Computed values

O₄WZn₂ [C2/c] was studied in r2SCAN+U, where its ε_inf equals 6.33, its frequency of the lowest Γ-point optical mode equals 72 1/cm and its highest zone-centre phonon wavenumber with the longitudinal-optical (LO) correction equals 878 1/cm.